Computed values

Within r2SCAN, Co₂N (Pnnm) (no spin) is found to have a calculated band gap of 0.00 eV.